{"formula": "AgAl3P2Se2", "sg": "P-4m2", "xc": "HLE17", "calculated smallest direct gap [eV]": 2.423}
{"formula": "BaAuZn₂Ge", "sg": "I4mm, tetragonal", "xc": "MACE-MPA-0 (machine-learned potential)", "shear modulus (Hill average) [GPa]": 22.89, "Young's modulus (Hill average) [GPa]": 60.73, "elastic constant C11 [GPa]": 90.48, "elastic constant C12 [GPa]": 28.73, "elastic constant C13 [GPa]": 52.07, "elastic constant C33 [GPa]": 81.84}